Computed values

With DFT-r2SCAN, we obtain for Pd6Ag5As [Immm] a formation energy of -0.17 eV atom⁻¹.
With DFT-r2SCAN, we obtain for LaScPd2 [P4/mmm] a formation energy of -0.81 eV atom⁻¹.
Calculations on C8H6FKO3 [P21/c] with r²SCAN+rVV10 yield a formation energy of -0.57 eV atom⁻¹.
With DFT-r2SCAN, we obtain for La2MgGa4Al3 [P-4m2] a formation energy of -0.53 eV atom⁻¹.
Calculations on ordered K0.25Na0.5Li0.25Br [Cmcm] with r²SCAN+rVV10 yield a formation energy of -1.81 eV atom⁻¹.
With DFT-r2SCAN, we obtain for Ba2PdGa7 [P-4m2] a formation energy of -0.54 eV atom⁻¹.
With DFT-r2SCAN, we obtain for TaVIr2 [P4/mmm] a formation energy of -0.62 eV atom⁻¹.
Calculations on Fr2NiMnF6 [R3m] with r²SCAN+U yield a formation energy of -2.78 eV atom⁻¹.
With DFT-r2SCAN, we obtain for TiP [P63/mmc] a formation energy of -1.27 eV atom⁻¹. Measurements on TiP (hexagonal, P63/mmc) find a formation enthalpy of -283 kJ/mol (298 K).
Calculations on CsMnInI4 [P21/m] with r²SCAN+U+rVV10 yield a formation energy of -1.00 eV atom⁻¹.
Calculations on Ba2Ni2Cu [R-3m] with r²SCAN+rVV10 yield a formation energy of 0.00 eV atom⁻¹.
With DFT-r2SCAN, we obtain for ZrNb2Fe9 [R-3m] a formation energy of -0.04 eV atom⁻¹.